Simulation summary

1. Ti₂PtB₃ [P3̄m1, no. 164]: r2SCAN B0 232 GPa
2. Hg₁₀TcSiSe₄S₈ [P1, no. 1]: r2SCAN+rVV10 B0 27 GPa
3. Zr₄MnBi₂ [I4/mcm, no. 140]: r2SCAN B0 77 GPa
4. La₂Ni₂Zn [Immm, no. 71]: r2SCAN B0 74 GPa
5. InNb₃O₆ [P6̄2m, no. 189]: r2SCAN B0 79 GPa
6. KIr₂O₄ [Pmmn, no. 59]: r2SCAN B0 83 GPa
7. CsNaWOF₆ [Cmc2₁, no. 36]: r2SCAN B0 33 GPa
8. BaSc₄Ir₃Zn [P4/nmm, no. 129]: PBEsol B0 44 GPa
9. GaTi4Ge2SbO16 [Pmma]: r2SCAN+rVV10 B0 215 GPa
10. Ti2WO7 [P21/m]: r2SCAN+rVV10 B0 107 GPa
11. KCuTiSe₂S [Cmcm, no. 63]: r2SCAN B0 42 GPa
12. monoclinic Pt₃Si: PBEsol B0 240 GPa
13. Rb₂SrHfO₄ [P2/c, no. 13]: r2SCAN+rVV10 B0 85 GPa
14. LiIrPd3CdZn2 [Cmme]: r2SCAN B0 144 GPa
15. BaRuIrAs₂ [I4̄m2, no. 119]: r2SCAN B0 91 GPa
16. Hf₂Ge [I4/mcm, no. 140]: r2SCAN B0 142 GPa
17. Sc2MnCo3 [R-3m]: r2SCAN B0 123 GPa
18. GdTi₁₆Ge₁₅O₄₈ [P1, no. 1]: r2SCAN+U+rVV10 B0 56 GPa
19. Pt₃Hg₂Se [I4/mmm, no. 139]: r2SCAN B0 61 GPa
20. Y₇Ni₈TiOF₃₉ [P2, no. 3]: r2SCAN+U B0 99 GPa
21. Sc₃TiC₂ [P4̄m2, no. 115]: r2SCAN B0 97 GPa
22. NbIr₈ [I4/mmm, no. 139]: r2SCAN B0 355 GPa
23. K3Sc7Zr3S15 [Cm]: PBEsol B0 49 GPa
24. Sr₂LaAl₃Sn₂O₁₂ [I4₁/acd, no. 142]: r2SCAN+rVV10 B0 151 GPa